Simulation summary

Hf2ZrAlN (space group Cmcm), (023) slab / r2SCAN meta-GGA / workfunction 3.9 eV
WAl3 (space group C2/m), (100) slab / r2SCAN meta-GGA / workfunction 4.4 eV
Zr3GeC2 (space group P63/mmc), (10-10) slab / r2SCAN meta-GGA / workfunction 3.7 eV
MgAlB4 (space group P6/mmm), (11-24) slab / r2SCAN+rVV10 / workfunction 4.1 eV
VGaAl2 (space group I4/mmm), (112) slab / r2SCAN+rVV10 / workfunction 4.4 eV
Mo2N3 (space group P63/mcm), (11-24) slab / r2SCAN meta-GGA / workfunction 5.0 eV
Sc2Co3Si (space group P63/mmc), (10-10) surface / r2SCAN meta-GGA / workfunction 3.5 eV
MnAl2Ge (space group P4/nmm), (112) surface / r2SCAN meta-GGA / workfunction 4.2 eV
Er4WN4 (space group P4/nmm), (110) slab / r2SCAN meta-GGA / workfunction 2.7 eV
Ti3Al2N2 (space group R-3m), (10-17) slab / r2SCAN+rVV10 / workfunction 3.6 eV
Pr2NiSn6 (space group Cmmm), (151) slab, nonmagnetic calculation / r2SCAN meta-GGA / workfunction 4.0 eV
NiRuTe4 (space group P21/c), (102) surface / r2SCAN+rVV10 / workfunction 4.8 eV
YGe3 (space group Cmcm), (021) slab / r2SCAN meta-GGA / workfunction 4.5 eV
VRe4B3 (space group I4/mcm), (102) slab / DFT (PBEsol) / workfunction 4.9 eV
ordered ScAs0.5P0.5 (space group R-3m), (10-14) slab / r2SCAN meta-GGA / workfunction 4.4 eV
Cu3TiTe4 (space group P-43m), (100) slab / r2SCAN+rVV10 / workfunction 4.9 eV
Ti2CuAuSi2 (space group Pmc21), (130) slab / r2SCAN meta-GGA / workfunction 4.4 eV
Li2Pt3Cu2 (space group Ibam), (010) surface / r2SCAN meta-GGA / workfunction 4.4 eV
YNi3P3 (space group I4/mmm), (109) surface, no spin / DFT (PBEsol) / workfunction 4.3 eV
MoB2 (space group P63/mmc), (20-21) slab / r2SCAN meta-GGA / workfunction 4.4 eV
Sc2FeRu2Al (space group Cmcm), (010) slab / r2SCAN meta-GGA / workfunction 3.6 eV
FePd (space group P4/nmm), (103) slab / r2SCAN meta-GGA / workfunction 4.5 eV
Ta3GaSi5 (space group C2), (201) slab / r2SCAN meta-GGA / workfunction 4.4 eV
Mg2Ni3Ga (space group R-3m), (21-31) slab, nonmagnetic calculation / r2SCAN meta-GGA / workfunction 3.8 eV
HfZr2Ni2 (space group C2/m), (20-3) surface, no spin / r2SCAN meta-GGA / workfunction 3.3 eV
NbWB (space group Fmmm), (311) surface / r2SCAN meta-GGA / workfunction 4.5 eV
TaMo4Si (space group P42/mmc), (213) surface / r2SCAN meta-GGA / workfunction 4.2 eV
Ti15S28 (space group P-3), (0001) slab / r2SCAN+rVV10 / workfunction 5.7 eV
Zr3N (space group P6322), (30-31) slab / DFT-LDA / workfunction 3.4 eV
Ba2RhH6 (space group Fm-3m), (111) surface / r2SCAN meta-GGA / workfunction 1.0 eV
As2S9 (space group I213), (100) slab / r2SCAN+rVV10 / workfunction 5.8 eV
Hf2AsN2 (space group P-3m1), (01-12) slab / r2SCAN meta-GGA / workfunction 3.9 eV